DFT results

Compound & Space group & Theory & net magnetic moment μ [Bohr magnetons per atom] \\
\hline
AcMg$_{2}$Ga$_{2}$ & No. 123 & r²SCAN & 0.0 \\